First-principles data

tetragonal perovskite lead titanate, Ni-for-Ti substitution by r2SCAN with HSE06 band edges (remark: such peaks were too low in GaN; this method missed its lab check on levels) → emission peak energy for radiative electron capture in charge state -1 1.59 eV
BN [F-43m], interstitial Pd by r2SCAN with HSE06 band edges (remark: a lower state may be missing; an unsure finite-size correction; such peaks were too low in GaN) → emission peak energy for radiative electron capture in charge state +2 2.25 eV
cubic ordered Ga0.25Al0.75P [P-43m], C interstitial defect, chemically ordered alloy by r2SCAN with HSE06 band edges (remark: a lower state may be missing; such peaks were too low in GaN) → emission peak energy for radiative electron capture in charge state +1 1.12 eV
MgZnO2 [Pmc21], Co on Mg's site, an ordered alloy by r2SCAN with HSE06 band edges (remark: such peaks were too low in GaN; this method missed its lab check on levels) → Eem (radiative h⁺ capture, initial charge 0) 1.22 eV
CdTe (cadmium telluride), Ir-for-Cd substitution by r2SCAN+rVV10 with HSE06 band edges (remark: a charge may not be stable; such peaks were too low in GaN) → emission peak energy for radiative electron capture in charge state +2 1.04 eV
tetragonal ordered Mg0.5Zn0.5Se [P-4m2], Si-for-Mg substitution, chemically ordered alloy by r2SCAN+rVV10 with HSE06 band edges (remark: such peaks were too low in GaN) → Eem (radiative h⁺ capture, initial charge 0) 0.69 eV
wurtzite beryllium oxide [P6_3mc], Er-for-Be substitution by r2SCAN with HSE06 band edges (remark: the carriers may be the host's own; such peaks were too low in GaN; this method missed its lab check on levels) → Eem (radiative h⁺ capture, initial charge 0) 6.79 eV
C-type scandium oxide, Ta interstitial defect by r2SCAN with HSE06 band edges (remark: a lower state may be missing; an unsure finite-size correction; such peaks were too low in GaN) → emission peak energy for radiative electron capture in charge state +5 2.20 eV
α-arsenic triselenide, Cr interstitial defect by r2SCAN+rVV10 with HSE06 band edges (remark: a lower state may be missing; such peaks were too low in GaN) → Eem (radiative h⁺ capture, initial charge +1) 0.95 eV
fluorite calcium fluoride, Re-for-Ca substitution by r2SCAN with HSE06 band edges (remark: such peaks were too low in GaN) → emission peak energy for radiative electron capture in charge state +2 3.70 eV
wurtzite cadmium selenide, Pt-for-Cd substitution by r2SCAN+rVV10 with HSE06 band edges (remark: such peaks were too low in GaN) → emission peak energy for radiative electron capture in charge state +1 0.67 eV
In3AlAs4 [P-43m], Ir on In's site, an ordered alloy by r2SCAN+rVV10 with HSE06 band edges (remark: such peaks were too low in GaN) → Eem (radiative h⁺ capture, initial charge 0) 0.37 eV